Calculated properties

Calculations on orthorhombic V$_2$NiPt$_2$Pd (space group Pmm2) with LDA yield a density of states N(E) averaged over approximately E$_F$ ± 0.4 eV of 0.815 states/eV per atom.
Calculations on L10 CoFe with r2SCAN yield a density of states N(E) averaged over approximately E$_F$ ± 0.4 eV of 0.987 states/eV per atom, a near-E$_F$ spin polarization of -21.12 %, a maximum zone-centre vibrational frequency of the computational cell of 288.7 cm⁻¹ and a max. atomic spin moment m$_s$ of 3.028 μB. Experimentally, Fe0.5Co0.5 (alloy) has an ordered moment of 2.9 μB (for Fe, neutron diffraction).
With r2SCAN, we obtain for trigonal BaAlP$_2$O$_8$ (space group P-3m1) a density of states N(E) averaged over approximately E$_F$ ± 0.4 eV of 0.501 states/eV per atom.
With LDA, we obtain for orthorhombic VIr$_5$ (space group Cmmm) a density of states N(E) averaged over approximately E$_F$ ± 0.4 eV of 0.755 states/eV per atom.